[BEEF-vdW] Mg4Se3Te (R3m, No. 160): elastic constant C13 = 25.62 GPa, elastic constant C33 = 72.22 GPa, elastic constant C44 = 13.71 GPa, Poisson's ratio (Hill average) = 0.327, longitudinal speed of sound in a polycrystal = 4.333 km/s, transverse speed of sound in a polycrystal = 2.195 km/s
[rev-vdW-DF2] Te2Se (R3m), -3% biaxial strain in the (0001) plane: volume = 29.7 Å³/atom